First-principles data

DFT (r2SCAN) gives an O atom (neighbours Zn at 1.98 Å (which has 4 O), In at 2.03 Å (4 O), In at 2.13 Å (6 O); 2.42 Å from the defect) at an O vacancy (charge +2; the missing O was bonded to 1 In, 1 Ga and 2 Zn; nearest metals Zn at 2.1 Å, Zn at 2.3 Å, In at 2.5 Å, Zn at 3.0 Å and Ga at 3.1 Å) in amorphous InGaZnO4 cooled from the melt at 3 K/ps (remark: not checked against measurements; a learned potential made the glass; includes a lasting rearrangement of the glass; without the cell's charged background, about 0.2 eV higher per unit of positive charge; with the core hole its sign may differ) a ΔE_B(O 1s, initial state) with respect to the pristine-film O average of 0.67 eV and a change in the atom's initial-state O 1s binding energy on introducing the defect of 1.15 eV.